Calculated properties

- amorphous InGaZnO4 with a low mass density of 5.24 g cm⁻³, O atom (neighbours Ga at 1.91 Å (which has 4 O), Zn at 1.92 Å (4 O), Ga at 1.94 Å (4 O), Zn at 2.43 Å (4 O); 2.71 Å from the defect) at an O vacancy (charge +2; the missing O was bonded to 2 In and 2 Zn; nearest metals In at 2.0 Å, Zn at 2.2 Å, Zn at 2.3 Å, Ga at 3.4 Å and Ga at 3.8 Å), 1 eV broadening, energy scale calibrated to ZnO's measured peak: LAK with a full core hole on r2SCAN geometries (remark: not checked against measurements; a learned potential made the glass; includes a lasting rearrangement of the glass) X-ray absorption cross-section σ at O K-edge peak 1 of 4 1.40 Mb, peak absorption cross section at the oxygen K edge (2nd peak out of 4) 0.57 Mb, absolute height of the 3rd of 4 oxygen K-edge absorption peaks 0.56 Mb, O K-edge XAS intensity at the top of peak 4 of 4 (as a cross section) 0.50 Mb